First-principles data

PBEsol predicts that Si: the Si(001) surface with 2 C and 1 O added, structure cf1a41 has an energy from the start of -2.16 eV.

PBEsol gives HfO2: the (−111) surface of monoclinic HfO2 with 1 C, 1 O and 2 H added, structure 26279b an energy from the start of -3.58 eV.

DFT-r2SCAN predicts that SiC: 4H-SiC with 3 H added and 1 Si removed, in charge state +1, structure 5352d0 has an energy from the start of -10.35 eV.